Calculated properties

When adsorbed H atoms on the Ru/Si-terminated RuSi(110) facet, CsCl prototype (supercell area of 0.97 nm²) is calculated with RPBE//rev-vdW-DF2 (remark: not checked against measurements), the mean formation energy per adsorbate (1.0 per nm², against H2(g)) is -0.09 eV, the mean formation energy per adsorbate (4.1 per nm², against H2(g)) is -0.15 eV, the mean formation energy per adsorbate (6.2 per nm², against H2(g)) is -0.07 eV, the mean formation energy per adsorbate (8.2 per nm², against H2(g)) is -0.05 eV, the mean formation energy per adsorbate (10.3 per nm², against H2(g)) is -0.05 eV and the mean formation energy per adsorbate (12.3 per nm², against H2(g)) is -0.04 eV.